First-principles data

According to MACE-MPA-0 (machine-learned potential), Si4AsN3O2 (P1, #1) (P1 atomic arrangement with 46% mixed pairs) has an energy difference ΔE with respect to the P1 arrangement having 54% dissimilar-atom pairs of 0.000 meV/atom.